Computed values

According to PBEsol, tetragonal Zn$_2$Cu (P4/nmm) (remark: without LO-TO splitting) has a highest-frequency Γ mode without LO–TO splitting of 223 cm-1.

At the rev-vdW-DF2 level, rhombohedral BSe (R$\bar{3}$m) shows an average volume per atom of 16.4 Å3/atom.

According to LDA, orthorhombic Sc$_3$Hf$_2$AlRh$_6$ (Immm) (under biaxial strain of -1.2% in the (010) plane) has a density of states within about 0.4 eV of the Fermi energy of 0.625 states/eV per atom.

According to TM, L12 TiIr$_3$ has a calculated band gap E$_g$ of 0.00 eV.